According to SevenNet-l3i5 (machine-learned potential), TiRu5 in Amm2 has a highest zone-centre vibration of the computed cell of 252.5 cm⁻¹. At the r2SCAN+D3(BJ) level, CaCl<sub>2</sub> in R-3m, rhombohedral shows a highest zone-centre vibration of the computed cell of 296.0 cm⁻¹.